Computed values

InGaZnO4 (space group P2/m), N on O's site next to interstitial H, with its cations ordered, on the O site with 2 Ga + 2 Zn neighbours at a mean 2.03 Å, net spin 1 μB at charge +1 and 0 μB at charge 0, in a metastable form at charge +1
functional: HISS
remark: one charge is never the lowest (negative U); the pair isn't bound at some charges; the carrier changes its orbital on the way; such barriers missed their lab check, and real ones can be far lower
Eb,n (classical, CC diagram, q = +1 before capture): 0.54 eV
activation barrier for capture of an electron at charge +1, Marcus model: 0.44 eV
Marcus barrier for hole capture in charge state 0: 0.05 eV

baddeleyite (zirconium oxide), Ag substituting for Zr, net spin moment: 0 μB for charge -1, 1 μB for charge -2
functional: r²SCAN
remark: such barriers missed their lab check, and real ones can be far lower
Eb,n (classical, CC diagram, q = -1 before capture): 0.63 eV
activation barrier for capture of an electron at charge -1, Marcus model: 0.63 eV

α-aluminium oxide (space group R3̄c), Cu interstitial defect, net spin moment: 0 μB for charge +1, 1 μB for charge 0
functional: r²SCAN
remark: one charge is never the lowest (negative U); from an extrapolated curve; such barriers missed their lab check, and real ones can be far lower
Eb,n (classical, CC diagram, q = +1 before capture): 0.31 eV
activation barrier for capture of an electron at charge +1, Marcus model: 0.31 eV

low quartz (silicon dioxide), S substituting for O adjacent to Zr substituting for Si, total magnetic moment 1 μB for q = +3 and 0 μB for q = +2, metastable configuration at q = +2
functional: DD-r2SCAN
remark: it has rearranged away from the named sites; an unsure charge correction; one vibration describes it poorly; such barriers missed their lab check, and real ones can be far lower
classical hole capture barrier at charge +2 from the configuration coordinate diagram: 0.20 eV
Marcus barrier for hole capture in charge state +2: 0.13 eV